Calculated properties

At the PET-OMat-S (machine-learned potential) level, the Ga_Ge defect (next to 3 Ge and 1 Si) in Ge₂Si (Pmn2₁, No. 31) (1 out of 16) shows a substitution energy of 0.26 eV. At the r²SCAN+rVV10 level, Ni substituting for Ga in AlGa3P4 (P-43m) (1 in 12) shows a substitution energy of 1.91 eV. According to SCAN, In substituting for Si in HgSiN2 (R3m) (1 in 7) (remark: doubtful: it includes the strain energy of another functional's geometry) has a substitution energy of 1.05 eV. According to GGA-PBE, the Ag_Li defect (next to 2 Fe, 4 Li and 4 N) in Li₃FeN₂ (C2/c, No. 15) (1 out of 12) has a substitution energy of 3.34 eV. According to r2SCAN meta-GGA, the P_N defect (site 2 of 2) in Ta₅NbN₃ (Cm, No. 8) (1 out of 9) has a substitution energy of 3.67 eV. According to DFT-LDA, Nb substituting for W in WMoS2Se2 (P-6m2) (1 in 4) (remark: doubtful: it includes the strain energy of another functional's geometry) has a substitution energy of -1.06 eV. At the GGA-PBEsol level, Sb substituting for Sn in cubic BaSnO3 (Pm-3m) (1 in 7) (remark: doubtful) shows a substitution energy of 0.59 eV. According to PBE+D3(BJ), As substituting for Se (next to 3 Mo) in MoVS2Se2 (P3m1) (1 in 8) has a substitution energy of 1.41 eV. At the MACE-MPA-0 (machine-learned potential) level, the O_As defect in a sheet of BAs (1 out of 16) shows a substitution energy of -2.06 eV. At the PET-OMat-S+D3(BJ) (machine-learned potential) level, the Nb_Hf defect (site 1 of 2) in Hf₃ZrO₈ (Amm2, No. 38) (1 out of 6) shows a substitution energy of 3.98 eV. At the PET-OMat-S+D3(BJ) (machine-learned potential) level, the Sb_Se defect in Ga₂SeS (P6̄m2, No. 187) (1 out of 8) shows a substitution energy of 2.05 eV. At the r2SCAN meta-GGA level, the Ni_Ag defect in Ag (1 out of 27) (remark: doubtful) shows a substitution energy of 0.76 eV. At the MACE-MPA-0 (machine-learned potential) level, S substituting for P in NaSnP (Cmc21) (under +1% of biaxial strain in the (10-10) plane (on the ordered crystal's own axes), 1 in 8) shows a substitution energy of -0.80 eV. According to PBE+D3(BJ), the Se_As defect in AlAs (I4̄m2, No. 119) (biaxial ε∥ = -1% on (001), doping level 1/27) (remark: doubtful: it includes the strain energy of another functional's geometry) has a substitution energy of 0.24 eV. According to optB86b-vdW, the S_Se defect (site 3 of 4) in In₂TeSe (P1, No. 1) (1 out of 8) (remark: doubtful: it includes the strain energy of another functional's geometry) has a substitution energy of -0.19 eV. At the LAK level, Al substituting for Si (site 3 of 4) in SiGe (P1) (1 in 16) (remark: doubtful: it includes the strain energy of another functional's geometry) shows a substitution energy of 0.76 eV. According to GGA-PBEsol, the Ga_Ge defect in Ge₃Si₃N₈ (P6̄, No. 174) (1 out of 6) has a substitution energy of 0.93 eV. According to GGA-PBEsol, the Nb_W defect in W (1 out of 32) has a substitution energy of -0.34 eV. At the rev-vdW-DF2 level, the As_Te defect (next to 3 Ti) in TiMoSe₂Te₂ (P3m1, No. 156) (1 out of 8) shows a substitution energy of 0.93 eV. At the PET-OMat-S (machine-learned potential) level, the Hf_Y defect in YAgF₄ (R3̄m, No. 166) (1 out of 4) shows a substitution energy of 2.40 eV. According to MACE-MPA-0 (machine-learned potential), the Ge_P defect (site 2 of 4) in B₂Al₃P₄As (R3m, No. 160) (1 out of 16) has a substitution energy of 0.48 eV. According to r2SCAN meta-GGA, C substituting for N (next to 3 Hf and 3 Zr) in Hf2Zr2N3 (R3m) (under -0.8% of biaxial strain in the (0001) plane (on the ordered crystal's own axes), 1 in 12) (remark: doubtful: it includes the strain energy of another functional's geometry) has a substitution energy of 1.69 eV. According to PET-OMat-S (machine-learned potential), the Sb_Si defect (site 2 of 4) in Si₆CGe₅ (Pmm2, No. 25) (1 out of 12) has a substitution energy of 0.05 eV. At the PET-OMat-S (machine-learned potential) level, the Al_Si defect in TaSiC₂ (P6₃mc, No. 186) (1 out of 8) shows a substitution energy of -0.19 eV. At the GGA-PBE level, Ta substituting for Nb (site 2 of 2) in NbSiC2 (P3m1) (1 in 8) shows a substitution energy of -0.15 eV. According to r2SCAN meta-GGA, the Sr_K defect in bütschliite K₂CaC₂O₆ (1 out of 8) has a substitution energy of 1.09 eV. At the PBE+D3(BJ) level, the Sb_Pb defect (site 1 of 3) in Pb₃GeSi₃C₅ (P3m1, No. 156) (1 out of 9) (remark: doubtful: it includes the strain energy of another functional's geometry) shows a substitution energy of -0.38 eV. According to GGA-PBEsol, the Ge_Al defect in MgScAlO₄ (R3m, No. 160) (biaxially strained by +0.5% in the ordered crystal's own (0001) plane, 1 out of 4) (remark: doubtful: it includes the strain energy of another functional's geometry) has a substitution energy of 5.39 eV. At the GGA-PBEsol level, the Ti_In defect in InHF₂ (P4/mmm, No. 123) (1 out of 8) (remark: doubtful: it includes the strain energy of another functional's geometry) shows a substitution energy of -2.94 eV. At the PET-OMat-S (machine-learned potential) level, the Ge_Sn defect in stannite Cu₂ZnSnSe₄ (1 out of 4) shows a substitution energy of 0.30 eV. According to DFT-LDA, the Pd_Pt defect in PtTe (R3̄m, No. 166) (1 out of 14) (remark: doubtful: it includes the strain energy of another functional's geometry) has a substitution energy of -0.03 eV. According to TPSS, Au substituting for Ge in GeSb2Te4 (R-3m) (1 in 4) (remark: doubtful: it includes the strain energy of another functional's geometry) has a substitution energy of 0.05 eV.